Formula & Symmetry & System & Theory & Remark & Strain normal to the (001) plane [%] \\
\hline
TiHfCN & P4/mmm & (001)-plane biaxial strain: -2% & PBEsol & - & 0.776 \\
W3MoO12 & I4mm & (001)-plane biaxial strain: -2.4% & PBEsol & - & 2.732 \\
Nb2Cr2CN & P4mm & -1.5% biaxial strain in the (001) plane & r2SCAN & - & 0.941 \\
WNi & P4/mmm & (001)-plane biaxial strain: -3.6% & PBEsol & - & 4.771 \\
Re3Ir & I4/mmm & (001)-plane biaxial strain: +2% & r2SCAN & - & -1.803 \\
Hg2ZnTe3 & C2 & (001)-plane biaxial strain: -1% & PBE & - & 0.690 \\
GaAlP2 & P-4m2 & (001)-plane biaxial strain: -1% & PBE & - & 0.910 \\
Hf2Au & I4/mmm & (001)-plane biaxial strain: +0.75% & PBEsol & - & -0.993 \\
rutile VO2 & P42/mnm & -0.5% biaxial strain in the (001) plane & r2SCAN & doubtful & 0.401 \\
BeO & P42/mnm & (001)-plane biaxial strain: -1% & PBEsol & - & 0.528 \\
Na4LiF5 & I4/mmm & -1% biaxial strain in the (001) plane & PBE & - & 0.541 \\
TiTaN2 & P4/mmm & (001)-plane biaxial strain: +3% & PBEsol & - & -0.938 \\